Simulation summary

When ordered Ba₀.₇₅Sr₀.₂₅Te in Pm-3m is calculated with LDA, the hole eff. mass (directional harmonic avg.) is 0.322 m_e. We ran GFN1-xTB (tight binding) on GeSi₃C₃Sn in P3m1 and found that its softest optical mode frequency at q = 0 (negative if unstable) is 47.68 cm-1. When TaSbO₅ in P2/m is calculated with PBEsol, the distance from antimony to the closest atom in its first coordination shell is 1.913 Å and the distance from Sb to its farthest first-shell neighbor is 2.054 Å. We ran PBEsol on ZnNaHCl₂ in Pmmm (at 15 GPa) and found that its cell volume per atom is 13.6 A^3/atom.